{"compound": "bare W(110)", "system": "reaction WCl5 → WCl4* + Cl*, 1.13 nm² cell, gas at 10 Pa", "method": "transition-state theory on rev-vdW-DF2//r2SCAN+rVV10", "remark": "this method missed its lab check on sticking probabilities; a lower, reacted state exists; an upper limit; no saddle was found", "log10 of the reaction probability per collision (250 °C)": 0.0}
{"compound": "a-Al₂O₃ (7.2 OH/nm²)", "system": "reaction [C4H9O3P]H* + Hf(NMe2)4 → [C4H9O3P]Hf(NMe2)3* + HNMe2 (Hf(NMe2)4 = tetrakis(dimethylamido)hafnium) at a full inhibitor layer of butylphosphonic acid (bound by BuPO3H2 + OH* → PC4H10O3* + H2O; 5.4 per nm²), less one molecule per cell,, 1.11 nm² cell, gas at 10 Pa", "method": "transition-state theory on optB88-vdW//r2SCAN+rVV10", "remark": "not checked against measurements; an upper limit; one patch of a glass that a learned potential made; the reference layer relaxed to a lower form; the slab has a lower form; with estimated vibrations", "log10 of the reaction probability per collision (250 °C)": 0.0}
{"compound": "CoH(acac) + AlH₂(acac) product channel of the gas-phase Co(acac)2 + AlH₃ reaction", "system": "acac: acetylacetonate", "method": "transition-state theory with Eckart tunneling on ωB97M-V//ωB97X-D3(BJ)", "remark": "not checked against measurements; in ωB97M-V at 300 °C it's limited by collisions, so only an upper bound; one step's saddle wasn't found in DFT; overstated, as the saddle lies below the reactants", "log10 of the reaction probability per collision (100 °C, high-pressure limit)": 0.0, "log10 of the reaction probability per collision (200 °C, high-pressure limit)": 0.0, "log10 of the reaction probability per collision (300 °C, high-pressure limit)": 0.0, "log10 of the reaction probability per collision (400 °C, high-pressure limit)": 0.0}
{"compound": "amorphous MoO3 with 4.1 OH per nm² (a model of molybdenum's native oxide)", "system": "reaction O-H* + Hf(NMe2)4 → O-Hf(NMe2)3* + HNMe2 (Hf(NMe2)4 = tetrakis(dimethylamido)hafnium) at a full inhibitor layer of acetic acid (bound by AcOH + OH* → C2H3O2* + H2O; 4.1 per nm²), less one molecule per cell,, 1.46 nm² cell, gas at 10 Pa", "method": "transition-state theory on optB88-vdW//r2SCAN+rVV10", "remark": "not checked against measurements; a structure isn't fully relaxed; from a constrained structure, not a true saddle; one patch of a glass that a learned potential made; the reference layer relaxed to a lower form; the true top may be higher; with estimated vibrations", "log10 of the reaction probability per collision (250 °C)": 0.0}
{"compound": "gas-phase ligand-exchange reaction NbF₅ + Si₂H₆ → NbHF₄ + SiH₃SiH₂F", "method": "transition-state theory with Eckart tunneling on ωB97M-V//ωB97X-D3(BJ)", "remark": "not checked against measurements", "log10 of the reaction probability per collision (100 °C, high-pressure limit)": -14.9, "log10 of the reaction probability per collision (200 °C, high-pressure limit)": -12.7, "log10 of the reaction probability per collision (300 °C, high-pressure limit)": -11.3, "log10 of the reaction probability per collision (400 °C, high-pressure limit)": -10.3}
{"compound": "the gas-phase reaction Si(CH3)3(N(CH3)2) + SiH3OH → Si(CH3)3(OSiH3) + HN(CH3)2", "system": "second reactant: a molecular model of a lone silanol, in its smallest model; surface modeled: silica", "method": "transition-state theory with Eckart tunneling on ωB97M-V//ωB97X-D3(BJ)", "remark": "not checked against measurements", "log10 of the reaction probability per collision (100 °C, high-pressure limit)": -12.4, "log10 of the reaction probability per collision (200 °C, high-pressure limit)": -11.2, "log10 of the reaction probability per collision (300 °C, high-pressure limit)": -10.4, "log10 of the reaction probability per collision (400 °C, high-pressure limit)": -9.8}
{"compound": "gas-phase reaction CH3CH2OH + Si(OH)3(Si(OH)3) → SiH(OH)3 + Si(OH)3(OCH2CH3)", "system": "second reactant: a molecular model of an oxygen vacancy, which is an Si-Si bond; surface modeled: silica", "method": "transition-state theory with Eckart tunneling on ωB97M-V//ωB97X-D3(BJ)", "remark": "not checked against measurements", "log10 of the reaction probability per collision (100 °C, high-pressure limit)": -19.6, "log10 of the reaction probability per collision (200 °C, high-pressure limit)": -16.9, "log10 of the reaction probability per collision (300 °C, high-pressure limit)": -15.1, "log10 of the reaction probability per collision (400 °C, high-pressure limit)": -13.9}
{"compound": "gas-phase reaction Hf(MeCp)2(CH3)2 + SiH3OH → Hf(OSiH3)(MeCp)(CH3)2 + MeCpH", "system": "second reactant: a molecular model of a lone silanol, in its smallest model; surface modeled: silica; MeCpH: 1-methylcyclopentadiene", "method": "transition-state theory with Eckart tunneling on ωB97M-V//ωB97X-D3(BJ)", "remark": "not checked against measurements; part of the path wasn't followed, so the barrier may be higher", "log10 of the reaction probability per collision (100 °C, high-pressure limit)": -14.4, "log10 of the reaction probability per collision (200 °C, high-pressure limit)": -12.7, "log10 of the reaction probability per collision (300 °C, high-pressure limit)": -11.5, "log10 of the reaction probability per collision (400 °C, high-pressure limit)": -10.7}
{"compound": "amorphous SiO₂ at 4.1 OH per nm² with surface O-MoO₂Br* formed via O-H* + MoO₂Br₂ → O-MoO₂Br* + HBr", "system": "reaction MoO2Br* + H2 → MoHO2* + HBr, 1.45 nm² cell, gas at 10 Pa", "method": "transition-state theory on rev-vdW-DF2//r2SCAN+rVV10", "remark": "not checked against measurements; no saddle was found; one patch of a glass that a learned potential made; the reference surface relaxed to a lower form; the slab has a lower form", "log10 of the reaction probability per collision (250 °C)": -13.2}
{"compound": "TiN (100), bare", "system": "reaction [CH3O]* + Mo(PhEt)2 → [CH3O]Mo(PhEt)* + PhEt (Mo(PhEt)2 = bis(ethylbenzene)molybdenum) at a full inhibitor layer of trimethoxy(propyl)silane (bound by Si(nPr)(OMe)3 → SiC5H13O2* + CH3O*; 1.7 per nm²), 1.78 nm² cell, gas at 10 Pa", "method": "transition-state theory on rev-vdW-DF2//r2SCAN+rVV10", "remark": "not checked against measurements; no saddle was found; the products lie above the transition state; with estimated vibrations", "log10 of the reaction probability per collision (250 °C)": -19.4}
{"compound": "bare Mo(110)", "system": "reaction Hf(NO3)4 → HfN4O12* (scission of its N-O bond), 1.12 nm² cell, gas at 10 Pa", "method": "transition-state theory on r2SCAN+rVV10", "remark": "this method missed its lab check on sticking probabilities; a lower, reacted state exists; an upper limit; no saddle was found", "log10 of the reaction probability per collision (250 °C)": 0.0}
{"compound": "the gas-phase protolysis SiH(CH3)3 + CH3OH → Si(CH3)3(OCH3) + H2", "method": "transition-state theory with Eckart tunneling on ωB97M-V//ωB97X-D3(BJ)", "remark": "this method missed its lab check on rates", "log10 of the reaction probability per collision (100 °C, high-pressure limit)": -24.3, "log10 of the reaction probability per collision (200 °C, high-pressure limit)": -20.2, "log10 of the reaction probability per collision (300 °C, high-pressure limit)": -17.6, "log10 of the reaction probability per collision (400 °C, high-pressure limit)": -15.7}
{"compound": "pristine Pt(111)", "system": "reaction MoOCl4 → MoOCl3* + Cl*, 1.07 nm² cell, gas at 10 Pa", "method": "transition-state theory on optB88-vdW//r2SCAN+rVV10", "remark": "r2SCAN+rVV10 missed its lab check on sticking probabilities; an upper limit; its electronic state is in doubt; no saddle was found", "log10 of the reaction probability per collision (250 °C)": 0.0}
{"compound": "gas-phase reaction Hf(MeCp)2(CH3)2 + SiH3OH → Hf(OSiH3)(MeCp)2(CH3) + CH4", "system": "second reactant: a molecular model of a lone silanol, in its smallest model; surface modeled: silica", "method": "transition-state theory with Eckart tunneling on ωB97M-V//ωB97X-D3(BJ)", "remark": "not checked against measurements", "log10 of the reaction probability per collision (100 °C, high-pressure limit)": -8.5, "log10 of the reaction probability per collision (200 °C, high-pressure limit)": -8.2, "log10 of the reaction probability per collision (300 °C, high-pressure limit)": -8.0, "log10 of the reaction probability per collision (400 °C, high-pressure limit)": -7.8}
{"compound": "gas-phase formation of Zr(SiH₃)F₃ and SiH₃F from ZrF₄ and Si₂H₆ by silylation", "method": "transition-state theory with Eckart tunneling on ωB97M-V//ωB97X-D3(BJ)", "remark": "not checked against measurements", "log10 of the reaction probability per collision (100 °C, high-pressure limit)": -23.8, "log10 of the reaction probability per collision (200 °C, high-pressure limit)": -19.7, "log10 of the reaction probability per collision (300 °C, high-pressure limit)": -17.0, "log10 of the reaction probability per collision (400 °C, high-pressure limit)": -15.1}
{"compound": "gas-phase protolysis NiCp2 + N2H4 → Ni(NH2NH)Cp + CpH", "method": "transition-state theory with Eckart tunneling on ωB97M-V//ωB97X-D3(BJ)", "remark": "this method missed its lab check on rates; needs a change of spin, so may be far slower", "log10 of the reaction probability per collision (100 °C, triplet path, high-pressure limit)": -23.0, "log10 of the reaction probability per collision (200 °C, triplet path, high-pressure limit)": -19.0, "log10 of the reaction probability per collision (300 °C, triplet path, high-pressure limit)": -16.4, "log10 of the reaction probability per collision (400 °C, triplet path, high-pressure limit)": -14.6}
{"compound": "gas-phase protolysis Rh(Me-amd)(CO)2 + HCOOH → Rh(HCOO)(CO)2 + HMe-amd", "system": "HMe-amd: N,N'-dimethylacetamidine, Me-amd: N,N'-dimethylacetamidinate", "method": "transition-state theory with Eckart tunneling on ωB97M-V//ωB97X-D3(BJ)", "remark": "this method missed its lab check on rates; overstated, as the saddle lies below the reactants", "log10 of the reaction probability per collision (100 °C, high-pressure limit)": -6.9, "log10 of the reaction probability per collision (200 °C, high-pressure limit)": -6.8, "log10 of the reaction probability per collision (300 °C, high-pressure limit)": -6.7, "log10 of the reaction probability per collision (400 °C, high-pressure limit)": -6.6}
{"compound": "pristine Ru(0001)", "system": "reaction RuO4 → RuO3* + O* at a full inhibitor layer of acetylacetone (enol) (bound by Hacac → C5H7O2* + ½ H2; 2.5 per nm²), less one molecule per cell,, 1.57 nm² cell, gas at 10 Pa", "method": "transition-state theory on r2SCAN+rVV10", "remark": "not checked against measurements; with estimated vibrations", "log10 of the reaction probability per collision (250 °C)": 0.0}
{"compound": "gas-phase protolysis Ru(EtCp)2 + HI → Ru(EtCp)I + EtCpH", "system": "EtCpH: 1-ethylcyclopentadiene", "method": "transition-state theory with Eckart tunneling on ωB97M-V//ωB97X-D3(BJ)", "remark": "this method missed its lab check on rates", "log10 of the reaction probability per collision (100 °C, high-pressure limit)": -20.4, "log10 of the reaction probability per collision (200 °C, high-pressure limit)": -16.3, "log10 of the reaction probability per collision (300 °C, high-pressure limit)": -14.2, "log10 of the reaction probability per collision (400 °C, high-pressure limit)": -12.7}
{"compound": "the gas-phase abstraction Nb((CH3)3CN)(N(CH3)2)3 + H → Nb(CH3C(CH2)(CH3)N)(N(CH3)2)3 + H2", "method": "transition-state theory with Eckart tunneling on ωB97M-V//ωB97X-D3(BJ)", "remark": "not checked against measurements", "log10 of the reaction probability per collision (100 °C, high-pressure limit)": -7.4, "log10 of the reaction probability per collision (200 °C, high-pressure limit)": -6.3, "log10 of the reaction probability per collision (300 °C, high-pressure limit)": -5.5, "log10 of the reaction probability per collision (400 °C, high-pressure limit)": -4.9}
{"compound": "gas-phase formation of Sn(SiCl₃)Cl₃ and HCl from SnCl₄ and SiHCl₃ by silylation", "method": "transition-state theory with Eckart tunneling on ωB97M-V//ωB97X-D3(BJ)", "remark": "not checked against measurements", "log10 of the reaction probability per collision (100 °C, high-pressure limit)": -36.3, "log10 of the reaction probability per collision (200 °C, high-pressure limit)": -29.8, "log10 of the reaction probability per collision (300 °C, high-pressure limit)": -25.5, "log10 of the reaction probability per collision (400 °C, high-pressure limit)": -22.4}
{"compound": "wurtzite-type CoO(0001) surface with a bridging OH coverage of 5.7 nm⁻² (model of the native oxide of Co)", "system": "reaction [C4H9S]* + MoCl5 → Cl* + [C4H9S]MoCl4 at a full inhibitor layer of butanethiol (bound by BuSH + OH* → C4H9S* + H2O; 5.7 per nm²), less one molecule per cell,, 1.40 nm² cell, gas at 10 Pa", "method": "transition-state theory on r2SCAN+rVV10", "remark": "not checked against measurements; from a constrained structure, not a true saddle; its electronic state is in doubt; the top may be a constrained point on the way into the layer; with estimated vibrations", "log10 of the reaction probability per collision (400 °C)": -4.9}
{"compound": "gas-phase ligand exchange via proton transfer PtCl₂(CO)₂ + CH₃CH(CH₃)OH → Pt(CH₃CH(CH₃)O)Cl(CO)₂ + HCl", "method": "transition-state theory with Eckart tunneling on ωB97M-V//ωB97X-D3(BJ)", "remark": "this method missed its lab check on rates", "log10 of the reaction probability per collision (100 °C, high-pressure limit)": -17.4, "log10 of the reaction probability per collision (200 °C, high-pressure limit)": -15.1, "log10 of the reaction probability per collision (300 °C, high-pressure limit)": -13.6, "log10 of the reaction probability per collision (400 °C, high-pressure limit)": -12.5}
{"compound": "gas-phase reaction HfCpCl3 + SiH3NHSiH3 → Hf(N(SiH3)2)Cl3 + CpH", "system": "second reactant: a molecular model of an imide bridge; surface modeled: silicon nitride", "method": "transition-state theory with Eckart tunneling on ωB97M-V//ωB97X-D3(BJ)", "remark": "not checked against measurements; another of the model's groups binds in the highest saddle, which may lie too low", "log10 of the reaction probability per collision (100 °C, high-pressure limit)": -24.2, "log10 of the reaction probability per collision (200 °C, high-pressure limit)": -20.7, "log10 of the reaction probability per collision (300 °C, high-pressure limit)": -18.3, "log10 of the reaction probability per collision (400 °C, high-pressure limit)": -16.6}